Simulation summary

We ran OFR2 on Al5PSb4 [R3m] (+1.5% biaxial strain parallel to (0001), zero out-of-plane strain) and found that its average electron effective mass is 0.14 m_0.
We ran r2SCAN meta-GGA on Cu2NiSn [R3m] (at 7.5 GPa) and found that its unit-cell parameter a is 4.178 Å, its lattice parameter c is 20.48 Å, its ρ is 9.798 g/cm3, its average distance from each atom to its closest neighbor is 2.525 Å, its shortest bond length from Sn to its first coordination sphere is 2.514 Å and its longest center-to-vertex distance in the Sn coordination polyhedron is 3.015 Å.
We ran DFT-LDA on AgZrSi2 [P4/nmm] (remark: doubtful: it includes the strain energy of another functional's geometry) and found that its formation enthalpy is -0.45 eV per atom.
When Zn4Mg3Te7 [Cm] is calculated with SevenNet-l3i5 (machine-learned potential) (remark: without LO-TO splitting), the maximum zone-center phonon frequency (no LO-TO splitting) is 248 cm-1.